DFT (LDA) run on ordered Mg0.5Zn0.5MoN2 in P-3m1, No. 164, O on the N site (O_{N}) (next to 3 Mg and 3 Mo), site fraction 1/16 (remark: doubtful: it includes the strain energy of another functional's geometry) finished: ΔE_sub = -0.81 eV
BLYP run on RhTi2 in I4/mmm, No. 139, Fe on the Ti site (Fe_{Ti}), site fraction 1/18 (remark: doubtful: it includes the strain energy of another functional's geometry) finished: ΔE_sub = 1.10 eV
DFT-r2SCAN run on TiCo4Pt in F-43m, Ni substituting for Co, 1 in 16 (remark: doubtful) finished: ΔE_sub = -0.01 eV
MACE-MPA-0 (machine-learned potential) run on Bi8Pd3Pt in R-3, No. 148, Ge on the Bi site (Ge_{Bi}) (next to 1 Bi and 3 Pd), site fraction 1/16 finished: ΔE_sub = 0.35 eV
TM run on CdSiP2 in I-42d, Cr substituting for Cd, 1 in 10 (remark: doubtful: it includes the strain energy of another functional's geometry) finished: ΔE_sub = 0.71 eV
r2SCAN+rVV10 run on Ni6PdCo in Cmmm, No. 65, Au on the Ni site (Au_{Ni}) (site 3 of 3), site fraction 1/24 (remark: doubtful: it includes the strain energy of another functional's geometry) finished: ΔE_sub = 0.68 eV
DFT-r2SCAN run on MgTl2CoF6 in Fm-3m, Pb substituting for Tl, 1 in 6 (remark: doubtful: the run may have ended in a false, metastable or unconverged electronic or spin state) finished: ΔE_sub = -0.45 eV
SOGGA run on Ti3TaC2 in R-3m, Ge substituting for C (next to 6 Ti), 1 in 8 (remark: doubtful: it includes the strain energy of another functional's geometry) finished: ΔE_sub = 3.30 eV